Relaxed structures from a DFT study of the reaction Zn-O-H* + LaCp3 → Zn-O-La(C5H5)2* + CpH (next cycle's ligand exchange; following O-H* + ZnMe2 → O-ZnMe* + CH4 and then O-ZnMe* + H2O → O-Zn(OH)* + CH4; the grafted Zn is bonded to one O and one OH of the surface) on α-cristobalite SiO2(101) with 4.9 single silanols per nm²

They can include metastable forms, forms that only their symmetry keeps from distorting, and reference structures, such as a clean host or a free molecule. Many lattices were held, and may come from another functional. Learned potentials proposed many of the starting structures, and made any amorphous part.

A slab (15 C, 31 H, 1 La, 65 O, 32 Si and 1 Zn atoms), relaxed in r2SCAN+rVV10 with the first 40 atoms held:
145
Lattice="12.8567 0 0 -2.0524 12.6918 0 0 0 27.5" pbc="T T F"
H 7.08 2.814 6
H 3.353 5.987 6
H -0.375 9.16 6
H 8.755 12.333 6
H 1.73 0.184 6.474
H 10.859 3.357 6.474
H 7.132 6.53 6.474
H 3.405 9.703 6.474
O 5.86 1.102 7.332
O 2.133 4.275 7.332
O 11.262 7.448 7.332
O 7.535 10.621 7.332
Si 6.589 2.542 7.355
Si 2.862 5.715 7.355
Si -0.866 8.888 7.355
Si 8.264 12.061 7.355
Si 2.254 0.294 7.843
O 9.266 0.518 7.774
Si 11.383 3.467 7.843
O 5.539 3.691 7.774
Si 7.656 6.64 7.843
O 1.812 6.864 7.774
Si 3.929 9.813 7.843
O 10.942 10.037 7.774
O 0 2.816 7.898
O 9.129 5.989 7.898
O 5.402 9.162 7.898
O 1.675 12.335 7.898
Si 5.232 0.017 8.345
O 2.383 1.84 8.29
Si 1.505 3.19 8.345
O 11.512 5.013 8.29
Si 10.634 6.363 8.345
O 7.785 8.186 8.29
Si 6.907 9.536 8.345
O 4.058 11.358 8.29
O 7.806 2.577 8.414
O 4.078 5.75 8.414
O 0.351 8.923 8.414
O 9.48 12.096 8.414
Si 9.103 1.719 8.847
O 10.41 2.67 8.869
Si 5.379 4.895 8.852
O 6.683 5.847 8.868
Si 1.649 8.068 8.861
O 2.958 9.015 8.864
Si 10.776 11.239 8.853
O -0.773 12.191 8.866
O 1.542 3.805 9.838
O 10.626 7.005 9.823
O 7.017 10.138 9.824
O 5.267 0.625 9.853
O 8.863 1.142 10.335
O 10.535 10.692 10.35
O 5.187 4.334 10.357
O 1.445 7.533 10.373
O 5.5 8.489 11.241
Si 6.334 9.876 11.248
Si 4.649 0.323 11.315
O 0.11 2.116 11.262
Si 0.903 3.527 11.29
O 9.238 5.29 11.252
Si 9.985 6.731 11.275
O 1.83 11.603 11.276
O 5.325 11.117 11.474
O -0.121 4.724 11.649
O 3.656 1.523 11.748
O 8.958 7.912 11.665
Si 9.416 1.306 11.844
Si 5.69 4.529 11.883
Si 1.94 7.711 11.91
Si 11.087 10.836 11.866
O 10.882 0.654 11.966
O -0.303 10.192 11.957
O 7.151 3.877 12.097
O 3.416 7.067 12.074
O 9.538 2.861 12.27
O 5.796 6.082 12.313
O -1.651 12.388 12.333
Si 12.397 1.058 12.357
O 2.07 3.497 12.41
Si 8.699 4.245 12.374
O 11.18 6.732 12.358
Si 4.954 7.46 12.374
O 2.039 9.243 12.399
O 7.451 9.899 12.409
Si 1.186 10.635 12.439
O 5.836 0.314 12.456
Si 5.145 12.131 12.702
O 8.406 0.506 12.831
Si 3.417 2.701 12.838
O 4.651 3.754 12.848
Si -0.362 5.889 12.751
O 0.919 6.865 12.848
Si 8.789 9.063 12.806
O 10.067 10.045 12.836
O 1.223 11.349 13.849
O 12.525 1.691 13.853
O 8.831 4.883 13.858
O 5.206 8.083 13.856
H 12.247 2.609 13.966
H 5.053 9.032 13.987
O 5.014 11.196 14.029
H 9.71 5.114 14.185
O -0.716 5.163 14.168
H 5.583 0.679 14.288
O 3.3 2.098 14.331
H 2.013 4.866 14.268
O 8.641 8.439 14.288
H 7.828 7.952 14.465
H 4.465 11.555 14.743
Zn 3.264 0.211 14.835
H 6.852 2.694 14.917
H -0.124 5.322 14.919
O 5.392 0.31 15.174
C 2.078 5.022 15.335
H 6.117 5.208 15.349
H 3.805 6.413 15.494
H 5.682 0.992 15.812
C 6.518 3.088 15.87
C 3.04 5.822 15.983
C 6.145 4.428 16.099
H 0.451 3.719 16.159
C 1.248 4.435 16.326
H 0.547 0.849 16.524
H 0.444 11.692 16.453
La 3.659 3.111 16.554
C 2.601 0.014 16.856
C 1.462 0.854 17.103
C 6.457 2.399 17.107
H 6.786 1.384 17.308
C 2.809 5.734 17.373
C 5.882 4.577 17.479
C 1.705 4.885 17.586
C 3.571 0.317 17.871
H 5.612 5.5 17.973
H 2.465 12.502 18.006
C 6.053 3.324 18.1
H 3.358 6.256 18.145
C 1.738 1.643 18.213
H 1.27 4.647 18.547
C 3.044 1.313 18.692
H 1.068 2.366 18.655
H 5.954 3.115 19.158
H 3.529 1.74 19.562

A slab (15 C, 31 H, 1 La, 65 O, 32 Si and 1 Zn atoms), relaxed in r2SCAN+rVV10 with the first 40 atoms held:
145
Lattice="12.8567 0 0 -2.0524 12.6918 0 0 0 27.5" pbc="T T F"
H 7.08 2.814 6
H 3.353 5.987 6
H -0.375 9.16 6
H 8.755 12.333 6
H 1.73 0.184 6.474
H 10.859 3.357 6.474
H 7.132 6.53 6.474
H 3.405 9.703 6.474
O 5.86 1.102 7.332
O 2.133 4.275 7.332
O 11.262 7.448 7.332
O 7.535 10.621 7.332
Si 6.589 2.542 7.355
Si 2.862 5.715 7.355
Si -0.866 8.888 7.355
Si 8.264 12.061 7.355
Si 2.254 0.294 7.843
O 9.266 0.518 7.774
Si 11.383 3.467 7.843
O 5.539 3.691 7.774
Si 7.656 6.64 7.843
O 1.812 6.864 7.774
Si 3.929 9.813 7.843
O 10.942 10.037 7.774
O 0 2.816 7.898
O 9.129 5.989 7.898
O 5.402 9.162 7.898
O 1.675 12.335 7.898
Si 5.232 0.017 8.345
O 2.383 1.84 8.29
Si 1.505 3.19 8.345
O 11.512 5.013 8.29
Si 10.634 6.363 8.345
O 7.785 8.186 8.29
Si 6.907 9.536 8.345
O 4.058 11.358 8.29
O 7.806 2.577 8.414
O 4.078 5.75 8.414
O 0.351 8.923 8.414
O 9.48 12.096 8.414
Si 9.103 1.719 8.848
O 10.409 2.672 8.869
Si 5.377 4.894 8.85
O 6.683 5.845 8.868
Si 1.651 8.067 8.851
O 2.957 9.018 8.866
Si 10.777 11.239 8.856
O -0.773 12.192 8.866
O 5.284 0.649 9.831
O 1.532 3.807 9.835
O 10.674 6.969 9.845
O 6.942 10.17 9.827
O 8.871 1.144 10.337
O 5.165 4.327 10.349
O 1.458 7.488 10.345
O 10.552 10.683 10.353
O 5.551 8.456 11.248
O 1.833 11.622 11.238
Si 4.64 0.352 11.276
O 0.129 2.108 11.289
Si 0.909 3.525 11.292
O 9.251 5.28 11.269
Si 10.035 6.699 11.3
Si 6.331 9.877 11.284
O 3.616 1.545 11.652
O -0.124 4.714 11.657
O 9.025 7.897 11.668
O 5.292 11.054 11.667
Si 9.421 1.304 11.848
Si 5.696 4.484 11.868
Si 1.986 7.688 11.863
O -0.266 10.185 11.949
Si -1.739 10.824 11.868
O 10.886 0.648 11.97
O 7.158 3.816 12.025
O 3.455 7.034 12.043
O 9.553 2.859 12.286
O 5.825 6.033 12.317
O 2.108 9.231 12.293
O -1.647 12.375 12.334
O 5.804 0.365 12.419
Si 12.403 1.046 12.375
O 2.089 3.544 12.396
Si 8.683 4.223 12.358
O 11.185 6.648 12.445
Si 4.991 7.416 12.362
O 7.508 9.896 12.385
Si 1.243 10.609 12.386
O 8.392 0.535 12.833
Si 3.402 2.681 12.794
O 4.679 3.691 12.844
Si -0.294 5.868 12.778
O 0.956 6.885 12.823
Si 8.828 9.051 12.798
O 10.12 10.012 12.848
Si 5.089 12.197 12.786
O 5.249 8.034 13.85
O 1.329 11.249 13.831
O 12.508 1.663 13.876
O 8.725 4.848 13.859
H 12.351 2.608 13.995
H 4.906 8.915 14.049
H 9.472 5.399 14.115
O 3.236 2.001 14.237
O -0.444 5.142 14.234
O 4.894 11.469 14.223
O 8.62 8.403 14.269
H 2.44 4.864 14.364
H 7.716 8.127 14.459
Zn 3.826 0.148 14.593
H 5.946 1.321 14.725
H 0.175 5.43 14.915
H 4.406 12.008 14.877
H 4.826 5.77 15.16
H 8.431 2.753 15.343
O 5.465 0.849 15.42
C 2.77 4.954 15.39
C 4.035 5.418 15.809
H 0.662 11.788 16.152
H 0.892 1.063 16.264
C 7.856 2.699 16.259
La 3.997 2.637 16.437
H 6.961 4.677 16.355
C 2.016 4.632 16.544
H 1.017 4.21 16.564
H 7.535 0.593 16.686
C 7.095 3.689 16.78
C 0.72 12.672 16.79
C 1.729 0.936 16.941
C 7.836 1.524 17.178
C 4.058 5.397 17.222
H 8.843 1.335 17.581
C 2.814 4.912 17.679
H 4.872 5.744 17.846
C 3.664 0.132 17.884
C 6.516 3.221 18.044
C 1.98 1.665 18.113
H 2.499 12.231 18.062
C 6.913 1.946 18.271
H 1.365 2.46 18.51
C 3.182 1.175 18.693
H 5.9 3.821 18.706
H 2.518 4.791 18.713
H 6.663 1.336 19.13
H 3.634 1.529 19.612

A slab (15 C, 31 H, 1 La, 65 O, 32 Si and 1 Zn atoms), relaxed in r2SCAN+rVV10 with the first 40 atoms held:
145
Lattice="12.8567 0 0 -2.0524 12.6918 0 0 0 27.5" pbc="T T F"
H 7.08 2.814 6
H 3.353 5.987 6
H -0.375 9.16 6
H 8.755 12.333 6
H 1.73 0.184 6.474
H 10.859 3.357 6.474
H 7.132 6.53 6.474
H 3.405 9.703 6.474
O 5.86 1.102 7.332
O 2.133 4.275 7.332
O 11.262 7.448 7.332
O 7.535 10.621 7.332
Si 6.589 2.542 7.355
Si 2.862 5.715 7.355
Si -0.866 8.888 7.355
Si 8.264 12.061 7.355
Si 2.254 0.294 7.843
O 9.266 0.518 7.774
Si 11.383 3.467 7.843
O 5.539 3.691 7.774
Si 7.656 6.64 7.843
O 1.812 6.864 7.774
Si 3.929 9.813 7.843
O 10.942 10.037 7.774
O 0 2.816 7.898
O 9.129 5.989 7.898
O 5.402 9.162 7.898
O 1.675 12.335 7.898
Si 5.232 0.017 8.345
O 2.383 1.84 8.29
Si 1.505 3.19 8.345
O 11.512 5.013 8.29
Si 10.634 6.363 8.345
O 7.785 8.186 8.29
Si 6.907 9.536 8.345
O 4.058 11.358 8.29
O 7.806 2.577 8.414
O 4.078 5.75 8.414
O 0.351 8.923 8.414
O 9.48 12.096 8.414
Si 9.101 1.718 8.843
O 10.408 2.67 8.87
Si 5.381 4.895 8.856
O 6.683 5.85 8.865
Si 1.65 8.069 8.862
O 2.959 9.015 8.863
Si 10.78 11.239 8.862
O -0.776 12.197 8.863
O 5.237 0.651 9.824
O 1.517 3.792 9.845
O 10.642 7 9.829
O 6.983 10.178 9.814
O 8.844 1.124 10.321
O 5.213 4.349 10.37
O 1.45 7.54 10.377
O 10.591 10.693 10.373
O 5.472 8.508 11.176
Si 6.26 9.923 11.219
O 1.678 11.689 11.24
Si 4.541 0.39 11.254
O 0.039 2.177 11.324
Si 0.861 3.572 11.301
O 9.217 5.328 11.269
Si 9.983 6.759 11.277
O 5.228 11.135 11.476
O 3.571 1.645 11.576
O -0.127 4.812 11.613
O 8.952 7.955 11.622
Si 9.338 1.307 11.844
Si 5.666 4.571 11.911
Si 1.908 7.772 11.92
Si 11.052 10.89 11.922
O 10.798 0.657 12.029
O 3.388 7.154 12.144
O 9.473 2.868 12.237
O 7.134 3.966 12.202
O -0.345 10.28 12.185
O 5.76 6.137 12.307
O 2.018 9.319 12.347
O -1.73 12.453 12.341
O 5.723 0.379 12.363
Si 12.305 1.116 12.4
O 2.018 3.567 12.434
Si 8.7 4.28 12.398
O 11.148 6.787 12.4
Si 4.934 7.522 12.354
O 7.38 9.95 12.386
Si 1.194 10.726 12.489
Si 8.711 9.098 12.75
Si 4.989 12.207 12.662
O 8.295 0.524 12.81
Si 3.375 2.741 12.751
O 4.607 3.784 12.845
Si -0.38 5.933 12.757
O 9.975 10.093 12.842
O 0.877 6.942 12.86
O 12.39 1.859 13.845
O 5.178 8.302 13.779
O 8.994 4.898 13.878
O 1.441 11.474 13.865
H 4.943 10.359 13.968
O 4.751 11.314 14.03
H 9.931 4.936 14.133
H 6.074 8.217 14.142
H 2.924 1.089 14.168
O 3.288 1.988 14.193
O -0.752 5.2 14.168
O 8.323 8.405 14.176
H -0.321 4.357 14.354
H 8.789 7.602 14.431
H 11.81 1.541 14.554
H 9.604 2.179 14.667
H 4.953 1.439 14.916
H 7.329 12.189 14.932
Zn 2.866 11.707 15.099
O 5.627 0.818 15.236
H 5.423 3.966 15.528
C 9.696 1.611 15.585
C 9.561 0.205 15.73
H 2.89 9.529 16.258
C 5.799 3.765 16.525
H 7.843 4.645 16.461
La 7.192 1.341 16.846
C 3.121 10.466 16.762
C 9.925 2.163 16.87
C 7.075 4.122 17.019
H 10.07 3.212 17.094
H 5.328 10.274 17.086
C 7.637 12.592 17.1
C 4.399 10.776 17.324
H 1.082 11.264 17.278
C 2.153 11.3 17.433
H 4.102 2.688 17.479
H 7.6 11.602 17.536
C 5.101 3.098 17.554
C 9.912 1.108 17.804
C 4.212 11.769 18.292
C 2.83 12.108 18.343
C 7.165 3.678 18.358
C 5.944 3.042 18.687
H 10.069 1.203 18.872
H 4.432 0.153 18.994
H 8.012 3.812 19.019
H 4.983 12.132 18.973
H 5.692 2.61 19.648

A slab (15 C, 31 H, 1 La, 65 O, 32 Si and 1 Zn atoms), relaxed in r2SCAN+rVV10 with the first 40 atoms held:
145
Lattice="12.8567 0 0 -2.0524 12.6918 0 0 0 27.5" pbc="T T F"
H 7.08 2.814 6
H 3.353 5.987 6
H -0.375 9.16 6
H 8.755 12.333 6
H 1.73 0.184 6.474
H 10.859 3.357 6.474
H 7.132 6.53 6.474
H 3.405 9.703 6.474
O 5.86 1.102 7.332
O 2.133 4.275 7.332
O 11.262 7.448 7.332
O 7.535 10.621 7.332
Si 6.589 2.542 7.355
Si 2.862 5.715 7.355
Si -0.866 8.888 7.355
Si 8.264 12.061 7.355
Si 2.254 0.294 7.843
O 9.266 0.518 7.774
Si 11.383 3.467 7.843
O 5.539 3.691 7.774
Si 7.656 6.64 7.843
O 1.812 6.864 7.774
Si 3.929 9.813 7.843
O 10.942 10.037 7.774
O 0 2.816 7.898
O 9.129 5.989 7.898
O 5.402 9.162 7.898
O 1.675 12.335 7.898
Si 5.232 0.017 8.345
O 2.383 1.84 8.29
Si 1.505 3.19 8.345
O 11.512 5.013 8.29
Si 10.634 6.363 8.345
O 7.785 8.186 8.29
Si 6.907 9.536 8.345
O 4.058 11.358 8.29
O 7.806 2.577 8.414
O 4.078 5.75 8.414
O 0.351 8.923 8.414
O 9.48 12.096 8.414
Si 9.108 1.719 8.854
O 10.407 2.678 8.868
Si 5.378 4.894 8.858
O 6.682 5.848 8.866
Si 1.65 8.065 8.856
O 2.956 9.018 8.864
Si 10.78 11.236 8.856
O -0.776 12.196 8.864
O 5.216 0.653 9.834
O 1.506 3.856 9.809
O 10.641 7.001 9.827
O 6.965 10.179 9.817
O 10.582 10.655 10.349
O 8.931 1.143 10.357
O 5.195 4.349 10.373
O 1.454 7.488 10.351
O 0.064 2.189 11.237
Si 0.822 3.621 11.244
O 5.466 8.508 11.191
Si 6.261 9.917 11.232
Si 4.546 0.43 11.288
O 9.177 5.355 11.261
Si 9.966 6.775 11.269
O 1.717 11.714 11.311
O 5.224 11.128 11.512
O -0.21 4.82 11.573
O 8.946 7.986 11.594
O 3.58 1.671 11.655
Si 9.407 1.356 11.893
Si 5.648 4.566 11.915
Si 1.91 7.726 11.89
Si 11.074 10.869 11.883
O 3.388 7.11 12.137
O -0.328 10.239 12.127
O 10.879 0.776 12.172
O 7.113 3.95 12.193
O -1.666 12.442 12.232
O 9.468 2.92 12.282
O 5.766 6.132 12.308
O 2.04 9.282 12.261
O 5.776 0.454 12.374
Si 12.438 1.137 12.386
O 1.995 3.684 12.35
Si 8.669 4.317 12.404
O 11.12 6.806 12.402
Si 4.926 7.509 12.36
O 7.384 9.96 12.393
Si 1.205 10.669 12.479
Si -0.415 5.932 12.739
Si 8.725 9.112 12.742
Si 5.03 12.241 12.656
O 8.354 0.525 12.819
Si 3.291 2.82 12.771
O 0.864 6.917 12.83
O 9.988 10.112 12.828
O 4.595 3.786 12.866
O -0.149 1.812 13.842
O 5.156 8.285 13.79
O 8.917 4.987 13.87
O 1.427 11.281 13.914
H 6.058 8.217 14.141
H 4.9 10.478 14.059
O 4.705 11.433 14.069
H 0.768 1.774 14.161
O 2.882 2.193 14.203
H 9.825 4.924 14.205
O -0.772 5.199 14.15
O 8.362 8.396 14.162
H 5.584 1.389 14.32
H -0.347 4.356 14.344
H 8.785 7.55 14.354
H 3.613 1.73 14.683
H 8.116 2.323 14.759
Zn 2.786 11.852 15.048
O 5.124 1.097 15.118
C 8.269 2.084 15.803
H 6.445 12.56 15.775
H 3.853 3.922 15.904
C 8.475 0.791 16.339
H 2.856 9.948 16.323
H 8.231 4.087 16.767
C 8.327 3.014 16.863
C 4.155 3.746 16.928
C 2.93 10.874 16.898
H 5.968 5.017 17.136
H 0.77 11.462 17.113
La 5.944 1.592 17.324
C 1.782 11.517 17.494
C 5.273 4.314 17.575
H 5.047 10.754 17.63
C 8.657 0.924 17.732
H 2.601 2.325 17.656
C 4.045 11.14 17.762
C 3.496 2.903 17.851
C 8.56 2.298 18.06
H 8.856 0.118 18.427
C 2.197 12.163 18.652
C 3.593 11.911 18.83
C 5.307 3.828 18.902
H 8.679 2.729 19.046
C 4.205 2.959 19.074
H 3.615 0.037 19.321
H 6.032 4.097 19.66
H 4.196 12.24 19.672
H 3.94 2.447 19.99

A slab (15 C, 31 H, 1 La, 65 O, 32 Si and 1 Zn atoms), relaxed in r2SCAN+rVV10 with the first 40 atoms held:
145
Lattice="12.8567 0 0 -2.0524 12.6918 0 0 0 27.5" pbc="T T F"
H 7.08 2.814 6
H 3.353 5.987 6
H -0.375 9.16 6
H 8.755 12.333 6
H 1.73 0.184 6.474
H 10.859 3.357 6.474
H 7.132 6.53 6.474
H 3.405 9.703 6.474
O 5.86 1.102 7.332
O 2.133 4.275 7.332
O 11.262 7.448 7.332
O 7.535 10.621 7.332
Si 6.589 2.542 7.355
Si 2.862 5.715 7.355
Si -0.866 8.888 7.355
Si 8.264 12.061 7.355
Si 2.254 0.294 7.843
O 9.266 0.518 7.774
Si 11.383 3.467 7.843
O 5.539 3.691 7.774
Si 7.656 6.64 7.843
O 1.812 6.864 7.774
Si 3.929 9.813 7.843
O 10.942 10.037 7.774
O 0 2.816 7.898
O 9.129 5.989 7.898
O 5.402 9.162 7.898
O 1.675 12.335 7.898
Si 5.232 0.017 8.345
O 2.383 1.84 8.29
Si 1.505 3.19 8.345
O 11.512 5.013 8.29
Si 10.634 6.363 8.345
O 7.785 8.186 8.29
Si 6.907 9.536 8.345
O 4.058 11.358 8.29
O 7.806 2.577 8.414
O 4.078 5.75 8.414
O 0.351 8.923 8.414
O 9.48 12.096 8.414
Si 9.108 1.72 8.853
O 10.408 2.677 8.867
Si 5.378 4.895 8.856
O 6.682 5.848 8.865
Si 1.649 8.065 8.855
O 2.956 9.018 8.864
Si 10.78 11.236 8.856
O -0.776 12.195 8.864
O 5.213 0.647 9.837
O 1.516 3.852 9.811
O 10.643 7.005 9.825
O 6.973 10.18 9.815
O 1.451 7.486 10.349
O 10.579 10.655 10.349
O 8.925 1.147 10.357
O 5.192 4.35 10.37
O 0.069 2.183 11.228
Si 0.832 3.613 11.246
O 5.458 8.514 11.178
Si 6.259 9.919 11.223
Si 4.543 0.429 11.293
O 9.182 5.353 11.251
Si 9.97 6.772 11.266
O 1.708 11.715 11.318
O 5.228 11.138 11.49
O -0.2 4.814 11.567
O 8.948 7.981 11.595
O 3.583 1.673 11.661
Si 9.404 1.362 11.892
Si 5.648 4.571 11.91
Si 1.907 7.724 11.888
Si 11.067 10.867 11.884
O 3.388 7.112 12.131
O -0.336 10.234 12.129
O 10.876 0.777 12.16
O 7.114 3.955 12.179
O -1.672 12.44 12.235
O 9.469 2.924 12.284
O 5.769 6.139 12.298
Si 4.925 7.514 12.348
O 2.035 9.281 12.258
O 5.771 0.446 12.381
Si 12.435 1.137 12.378
O 1.996 3.67 12.362
Si 8.668 4.321 12.397
O 11.126 6.798 12.398
O 7.378 9.955 12.39
Si 1.197 10.665 12.48
Si 5.032 12.24 12.643
Si -0.41 5.923 12.735
Si 8.718 9.107 12.741
O 8.352 0.527 12.816
Si 3.301 2.818 12.784
O 0.865 6.913 12.829
O 9.978 10.111 12.827
O 4.597 3.796 12.863
O -0.16 1.822 13.832
O 5.157 8.297 13.776
O 8.905 5.005 13.858
O 1.417 11.267 13.922
H 4.914 10.453 14.021
O 4.717 11.408 14.045
O -0.762 5.183 14.143
H 6.058 8.224 14.129
H 0.75 1.769 14.168
O 2.913 2.192 14.221
H 9.801 4.924 14.218
O 8.351 8.388 14.159
H -0.369 4.318 14.312
H 8.75 7.528 14.337
H 5.63 1.396 14.491
H 3.638 1.719 14.703
H 7.896 2.428 14.842
Zn 2.816 11.804 15.018
O 5.094 1.04 15.211
H 6.556 12.623 15.546
C 8.14 2.091 15.843
H 2.876 9.876 16.111
C 8.519 0.779 16.212
H 3.097 2.944 16.739
C 3.097 10.702 16.796
C 8.171 2.901 16.998
H 7.938 3.956 17.04
H 5.256 4.494 17.086
H 5.313 10.457 17.067
La 5.993 1.186 17.461
C 4.364 10.79 17.468
H 1.039 11.226 17.53
C 8.789 0.782 17.597
C 3.754 2.929 17.6
C 2.105 11.202 17.718
C 4.894 3.746 17.781
C 8.565 2.09 18.087
H 7.071 12.625 18.179
C 3.622 2.105 18.736
C 4.15 11.326 18.732
H 2.843 1.373 18.9
C 2.752 11.589 18.884
C 5.461 3.433 19.037
H 8.706 2.422 19.109
H 6.334 3.898 19.475
H 4.912 11.5 19.483
C 4.68 2.413 19.625
H 2.277 12.004 19.763
H 4.845 1.968 20.599

A slab (15 C, 31 H, 1 La, 65 O, 32 Si and 1 Zn atoms), relaxed in r2SCAN+rVV10 with the first 40 atoms held:
145
Lattice="12.8567 0 0 -2.0524 12.6918 0 0 0 27.5" pbc="T T F"
H 7.08 2.814 6
H 3.353 5.987 6
H -0.375 9.16 6
H 8.755 12.333 6
H 1.73 0.184 6.474
H 10.859 3.357 6.474
H 7.132 6.53 6.474
H 3.405 9.703 6.474
O 5.86 1.102 7.332
O 2.133 4.275 7.332
O 11.262 7.448 7.332
O 7.535 10.621 7.332
Si 6.589 2.542 7.355
Si 2.862 5.715 7.355
Si -0.866 8.888 7.355
Si 8.264 12.061 7.355
Si 2.254 0.294 7.843
O 9.266 0.518 7.774
Si 11.383 3.467 7.843
O 5.539 3.691 7.774
Si 7.656 6.64 7.843
O 1.812 6.864 7.774
Si 3.929 9.813 7.843
O 10.942 10.037 7.774
O 0 2.816 7.898
O 9.129 5.989 7.898
O 5.402 9.162 7.898
O 1.675 12.335 7.898
Si 5.232 0.017 8.345
O 2.383 1.84 8.29
Si 1.505 3.19 8.345
O 11.512 5.013 8.29
Si 10.634 6.363 8.345
O 7.785 8.186 8.29
Si 6.907 9.536 8.345
O 4.058 11.358 8.29
O 7.806 2.577 8.414
O 4.078 5.75 8.414
O 0.351 8.923 8.414
O 9.48 12.096 8.414
Si 9.103 1.719 8.848
O 10.409 2.671 8.869
Si 5.381 4.896 8.85
O 6.682 5.853 8.865
Si 1.65 8.064 8.854
O 2.955 9.018 8.866
Si 10.777 11.239 8.856
O -0.774 12.191 8.867
O 5.24 0.654 9.834
O 1.527 3.801 9.836
O 10.667 7.008 9.824
O 6.955 10.18 9.822
O 8.876 1.14 10.341
O 1.464 7.459 10.341
O 5.214 4.334 10.354
O 10.54 10.685 10.354
O 9.261 5.304 11.233
O 5.478 8.503 11.205
O 1.725 11.686 11.227
Si 4.555 0.406 11.279
O 0.095 2.147 11.31
Si 0.889 3.56 11.296
Si 10.015 6.738 11.269
Si 6.282 9.905 11.251
O -0.137 4.774 11.608
O 8.968 7.92 11.616
O 5.256 11.11 11.586
O 3.593 1.638 11.666
Si 9.411 1.325 11.857
Si 5.704 4.549 11.883
Si 1.942 7.695 11.872
Si 11.066 10.839 11.881
O 10.87 0.673 12.026
O -0.328 10.192 12.015
O 7.176 3.933 12.131
O 3.419 7.082 12.123
O 2.065 9.26 12.214
O 9.538 2.88 12.267
O 5.823 6.118 12.271
O -1.676 12.391 12.333
O 5.749 0.397 12.399
Si 12.395 1.079 12.399
O 2.055 3.617 12.409
Si 8.73 4.275 12.373
O 11.173 6.766 12.398
Si 4.959 7.476 12.355
O 7.423 9.919 12.398
Si 1.198 10.632 12.371
Si 5.036 12.259 12.689
O 8.361 0.543 12.828
Si 3.384 2.78 12.813
O 4.661 3.782 12.834
Si -0.36 5.9 12.75
O 0.905 6.906 12.838
Si 8.748 9.053 12.754
O 10.022 10.04 12.839
O 8.969 4.952 13.839
O 5.181 8.211 13.807
O 1.363 11.26 13.808
O 12.498 1.792 13.855
O 4.73 11.494 14.144
H 9.885 4.926 14.155
O -0.706 5.177 14.173
H 6.079 8.12 14.162
O 8.383 8.345 14.178
H 5.12 10.608 14.215
O 3.118 2.187 14.275
H -0.325 4.301 14.317
H 8.771 7.479 14.348
H 0.052 1.31 14.589
H 3.773 1.626 14.755
H -0.193 12.677 14.855
Zn 2.758 11.514 14.986
H 3.427 9.465 15.611
O 4.719 0.623 15.741
C 1.482 0.037 15.869
H 5.58 1.034 15.868
H 1.543 2.215 16.334
H -0.922 10.586 16.335
C 3.055 10.026 16.477
C 1.321 1.206 16.658
H 1.016 9.122 16.663
C -0.926 11.617 16.662
C 1.85 9.614 17.143
H 4.937 10.914 17.333
C 3.929 10.552 17.496
H 5.448 2.831 17.745
La 1.494 12.637 17.79
C 0.864 0.809 17.935
C -1.293 12.091 17.942
C 4.979 2.27 18.543
C 1.978 9.902 18.498
H 2.95 3.182 18.641
C 3.269 10.483 18.714
H 0.637 1.468 18.762
H -1.633 11.483 18.773
C 3.663 2.461 19.018
H 6.584 0.861 19.185
C 5.576 1.238 19.302
H 1.24 9.69 19.264
H 3.667 10.804 19.668
C 3.446 1.549 20.076
C 4.628 0.795 20.252
H 2.542 1.458 20.665
H 4.786 0.03 21.002

A slab (16 H, 65 O, 32 Si and 1 Zn atoms), relaxed in r2SCAN+rVV10 with the first 40 atoms held:
114
Lattice="12.8567 0 0 -2.0524 12.6918 0 0 0 27.5" pbc="T T F"
H 7.08 2.814 6
H 3.353 5.987 6
H -0.375 9.16 6
H 8.755 12.333 6
H 1.73 0.184 6.474
H 10.859 3.357 6.474
H 7.132 6.53 6.474
H 3.405 9.703 6.474
O 5.86 1.102 7.332
O 2.133 4.275 7.332
O 11.262 7.448 7.332
O 7.535 10.621 7.332
Si 6.589 2.542 7.355
Si 2.862 5.715 7.355
Si -0.866 8.888 7.355
Si 8.264 12.061 7.355
Si 2.254 0.294 7.843
O 9.266 0.518 7.774
Si 11.383 3.467 7.843
O 5.539 3.691 7.774
Si 7.656 6.64 7.843
O 1.812 6.864 7.774
Si 3.929 9.813 7.843
O 10.942 10.037 7.774
O 0 2.816 7.898
O 9.129 5.989 7.898
O 5.402 9.162 7.898
O 1.675 12.335 7.898
Si 5.232 0.017 8.345
O 2.383 1.84 8.29
Si 1.505 3.19 8.345
O 11.512 5.013 8.29
Si 10.634 6.363 8.345
O 7.785 8.186 8.29
Si 6.907 9.536 8.345
O 4.058 11.358 8.29
O 7.806 2.577 8.414
O 4.078 5.75 8.414
O 0.351 8.923 8.414
O 9.48 12.096 8.414
Si 9.104 1.719 8.848
O 10.409 2.671 8.868
Si 5.379 4.894 8.851
O 6.682 5.848 8.866
Si 1.65 8.067 8.852
O 2.954 9.02 8.866
Si 10.776 11.239 8.851
O -0.772 12.189 8.867
O 5.273 0.636 9.839
O 1.545 3.799 9.84
O 10.665 6.987 9.835
O 6.944 10.177 9.825
O 8.883 1.133 10.335
O 5.185 4.322 10.346
O 10.536 10.677 10.343
O 1.449 7.495 10.35
Si 4.641 0.376 11.293
O 0.148 2.108 11.293
Si 0.929 3.526 11.303
O 9.272 5.284 11.263
Si 10.034 6.712 11.293
O 5.521 8.499 11.25
Si 6.328 9.903 11.285
O 1.807 11.653 11.306
O -0.115 4.714 11.648
O 3.63 1.581 11.672
O 9.014 7.902 11.666
O 5.305 11.095 11.664
Si 9.441 1.306 11.843
Si 5.719 4.514 11.864
Si 1.988 7.676 11.866
O -0.281 10.153 11.916
Si -1.749 10.811 11.851
O 10.906 0.641 11.97
O 7.178 3.845 12.035
O 3.46 7.034 12.024
O 9.585 2.864 12.251
O 5.856 6.074 12.267
O 2.1 9.224 12.309
O -1.614 12.364 12.31
O 5.798 0.383 12.438
Si 12.425 1.034 12.366
O 2.092 3.556 12.424
Si 8.712 4.225 12.359
O 11.213 6.69 12.405
Si 4.992 7.432 12.353
O 7.5 9.895 12.393
Si 1.211 10.579 12.389
O 8.407 0.551 12.834
Si 3.433 2.733 12.824
O 4.683 3.761 12.841
Si -0.297 5.873 12.758
O 0.969 6.87 12.839
Si 8.822 9.05 12.802
O 10.109 10.024 12.844
Si 5.095 12.232 12.789
O 12.568 1.611 13.877
O 8.79 4.846 13.856
O 5.222 8.03 13.851
O 1.241 11.181 13.874
H 12.395 2.546 14.037
H 4.953 8.94 14.03
Zn 3.336 0.227 14.246
O -0.522 5.135 14.202
H 9.641 5.164 14.175
O 4.894 11.479 14.215
O 3.31 2.029 14.264
O 8.659 8.413 14.28
H 7.822 7.97 14.455
H -0.003 5.458 14.943
H 4.333 11.931 14.857
H 4.907 1.406 15.682
O 4.943 0.44 15.784
H 4.811 0.254 16.721
